Computed values

compound; system; functional; remark; result
gas-phase dissociation SeH(OtBu)⁻ → Se(OtBu)⁻ + H; -; ωB97M-V//ωB97X-D3(BJ); not checked against measurements; D(0 K) 1.74 eV
zinc(II) oxide (ZnO); Ta at an interstitial site (Taᵢ); HSE06; this charge state isn't settled; closest tantalum–oxygen distance, charge state +5 1.95 angstrom
pristine aluminum (111) substrate; "surface Al atom (bonded to 6 Al, and to Cl of the adsorbate; 0.3 Å above the adsorbate-free surface's top heavy atom) beside intact adsorbed HfCl4, areal coverage of 0.91 per square nanometer"; PBEsol ΔSCF on r²SCAN+rVV10 geometries; its lab check passed, but had no case like this; "EB(Al 2p3/2) (EF = 0, calibrated to one experimental line) 73.15 eV; Al 2p3/2 chemical shift referenced to the substrate's own Al 2p3/2 line 0.51 eV"
single substitutional I impurity in the surface plane of Nb(110); I displaced from the lattice site after relaxation; r²SCAN+rVV10 on rescaled rev-vdW-DF2 geometries; the same calculation in rev-vdW-DF2 missed its lab check on pure metals; "substitutional formation energy E_f (μ_I from gaseous HI minus 1/2 H₂, μ_Nb from bulk solid Nb) -1.87 eV; segregation energy ΔE_seg referenced to a like site 4.6 Å beneath the surface (negative values favour this site) -2.75 eV"